{"compound": "La2Rh3Ge", "space_group": "R-3m", "system": "-4.5% biaxial strain in the (0001) plane", "method": "hybrid DFT (HSE06)", "average volume per atom [Å3/atom]": 17.8}
{"compound": "PdCu2", "space_group": "I4/mmm", "method": "hybrid DFT (HSE06)", "theoretical band gap E_g [eV]": 0.00}
{"compound": "Pt1 Ta1 Zn2", "space_group": "No. 99", "method": "hybrid DFT (HSE06)", "enthalpy of formation [eV per atom]": -0.40}
{"compound": "H1 K1 Sn1", "space_group": "No. 40", "system": "(001)-plane biaxial strain: -3%, cell clamped out of plane", "method": "DFT-PBEsol", "energy relative to the unstrained structure [meV/atom]": 8.283, "mean in-plane stress (negative in compression) [GPa]": -1.660}
{"compound": "InCl2Br", "space_group": "Cm", "method": "DFT (LDA)", "remark": "doubtful: it includes the strain energy of another functional's geometry", "enthalpy of formation [eV per atom]": -1.25}
{"compound": "Cu2HgGeTeSSe2", "space_group": "P1", "method": "hybrid DFT (HSE06)", "enthalpy of formation [eV per atom]": -0.32}
{"compound": "Au2 Ta1", "space_group": "No. 191", "method": "GW (G0W0@PBE)", "theoretical band gap E_g [eV]": 0.00}
{"compound": "CoLi7", "space_group": "I4/mmm", "method": "DFT (r2SCAN)", "magnetization M [Bohr magnetons per atom]": 0.21}
{"compound": "CsPdO6Cl", "space_group": "P312", "method": "MACE-MPA-0+D3(BJ) (machine-learned potential)", "lowest Γ-point phonon frequency excluding acoustic modes (imaginary reported as negative) [1/cm]": 17.48}
{"compound": "As2 In5 P3", "space_group": "No. 119", "method": "DFT (r2SCAN)", "enthalpy of formation [eV per atom]": -0.37}
{"compound": "Al1 As1 In2 P2", "space_group": "No. 119", "system": "+0.8% biaxial strain parallel to (001)", "method": "DFT-PBEsol", "remark": "without LO-TO splitting", "highest-frequency Γ mode without LO–TO splitting [1/cm]": 389}
{"compound": "Ge1 Si3", "space_group": "No. 51", "system": "[100] axis strained by +2%, remaining dimensions unchanged", "method": "DFT (r2SCAN)", "⟨d_NN⟩ [angstrom]": 2.383, "shortest bond length from Si to its first coordination sphere [angstrom]": 2.373, "longest Si–X distance (X = first-shell neighbor) [angstrom]": 2.398}
{"compound": "Al3 As3 Ga2 Sb2", "space_group": "No. 8", "method": "DFT (r2SCAN)", "relative permittivity ε_r (electronic contribution, averaged over directions)": 10.45, "static refractive index n(0) averaged over directions": 3.233}
{"compound": "As1 In1 Te1 Zn1", "space_group": "No. 160", "system": "cell parameters taken from ZnInAsSe", "method": "hybrid DFT (HSE06)", "theoretical band gap E_g [eV]": 1.35}
{"compound": "Ag2 Cl6 Na1 Sc1", "space_group": "No. 146", "method": "DFT (r2SCAN)", "lowest Γ-point phonon frequency excluding acoustic modes (imaginary reported as negative) [1/cm]": 35.76}
{"compound": "2H-carborundum", "system": "uniaxial strain ε = -4.5% along [0001]", "method": "DFT (r2SCAN)", "theoretical band gap E_g [eV]": 2.61, "lab value": "unstrained SiC (2H, P63mc): band gap 3.2 eV"}
{"compound": "B3 Cs1 S5", "space_group": "No. 1", "method": "DFT-PBEsol", "lowest Γ-point phonon frequency excluding acoustic modes (imaginary reported as negative) [1/cm]": 52.69, "relative permittivity ε_r (electronic contribution, averaged over directions)": 4.209, "static refractive index n(0) averaged over directions": 2.051}
{"compound": "Br4 Cs1 Ge1 Rb1", "space_group": "No. 107", "method": "DFT (r2SCAN)", "unit-cell edge length a [angstrom]": 5.484, "cell length c [angstrom]": 17.67, "D_calc [g/cm^3]": 3.816, "⟨d_NN⟩ [angstrom]": 2.985, "shortest bond length from Br to its first coordination sphere [angstrom]": 2.719, "longest Br–X distance (X = first-shell neighbor) [angstrom]": 2.938}
{"compound": "Ga2 In3 Sb3 Te3", "space_group": "No. 25", "method": "DFT-PBEsol", "isotropic shear modulus μ (Hill approximation) [GPa]": 15.47, "Hill Young's modulus E_H [GPa]": 39.22, "maximum zone-centre phonon frequency ω_max of the modelled cell [1/cm]": 210.4, "enthalpy of mixing ΔH_mix from the Pmm2 end members Ga₅Sb₃Te₃ and In₅Sb₃Te₃ [meV/atom]": 4.142, "VRH Poisson's ratio": 0.267, "isotropic aggregate V_P [km s⁻¹]": 2.954}
{"compound": "Cd2 Hg1 S2 Te1", "space_group": "No. 44", "system": "-1.5% biaxial strain parallel to (010)", "method": "Stillinger-Weber (force field)", "remark": "without LO-TO splitting", "highest-frequency Γ mode without LO–TO splitting [1/cm]": 369}
{"compound": "calcium dioxide (CaO₂)", "space_group": "No. 63", "method": "DFT (r2SCAN)", "average volume per atom [Å3/atom]": 14.1}
{"compound": "C2 Ge3 Sn1", "space_group": "No. 156", "system": "-0.8% biaxial strain parallel to (0001)", "method": "DFT (r2SCAN)", "remark": "without LO-TO splitting", "highest-frequency Γ mode without LO–TO splitting [1/cm]": 658}
{"compound": "Ag1 Rh2 Y3", "space_group": "No. 123", "method": "DFT-PBEsol", "theoretical band gap E_g [eV]": 0.00}
{"compound": "Ir1 Mg1 Ru1 Ti1", "space_group": "No. 216", "method": "mTASK", "theoretical band gap E_g [eV]": 0.00}
{"compound": "Li4 Pb1 Sb2", "space_group": "No. 166", "method": "SCAN+rVV10", "remark": "doubtful: the cell isn't fully relaxed", "average volume per atom [Å3/atom]": 22.1}
{"compound": "PtN2", "space_group": "Pa-3", "system": "+1.5% uniaxial strain along [001], other dimensions held", "method": "DFT-PBEsol", "energy relative to the unstrained structure [meV/atom]": 4.790, "uniaxial tensile stress (negative in compression) [GPa]": 10.82}
{"compound": "Al5 As2 P3", "space_group": "No. 160", "system": "-2.4% biaxial strain parallel to (0001)", "method": "PET-OMat-S (machine-learned potential)", "energy relative to the unstrained structure [meV/atom]": 14.06, "mean in-plane stress (negative in compression) [GPa]": -4.405}
{"compound": "Al1 O1 Sc2 Ti1", "space_group": "No. 123", "method": "hybrid DFT (HSE06)", "K_0 [GPa]": 123}
{"compound": "F3 Na2 Rb1", "space_group": "No. 71", "method": "DFT (r2SCAN)", "relative permittivity ε_r (electronic contribution, averaged over directions)": 1.908, "static refractive index n(0) averaged over directions": 1.381}
{"compound": "Al3 Ga5 N8", "space_group": "No. 156", "method": "GW (G0W0@r²SCAN)", "theoretical smallest direct gap [eV]": 4.032}
{"compound": "Al1 Li1 O4 Zn2", "space_group": "No. 121", "method": "hybrid DFT (HSE06)", "theoretical band gap E_g [eV]": 4.33}
{"compound": "ilmenite-type zinc metatitanate", "space_group": "No. 148", "system": "+2.4% biaxial strain parallel to (0001)", "method": "SG4", "remark": "without LO-TO splitting", "highest-frequency Γ mode without LO–TO splitting [1/cm]": 657}